Simulation summary

monoclinic tin niobate [C2/c, #15], -1.5% biaxial strain in the (001) plane / r²SCAN / softest optical mode frequency at q = 0 (negative if unstable) 53.22 cm^-1 / average electronic part of the relative permittivity 6.298 / static refractive index n(0) averaged over directions 2.510
cubic ScAuPb [F4̄3m, #216] / TM / cell volume per atom 23 Å^3/atom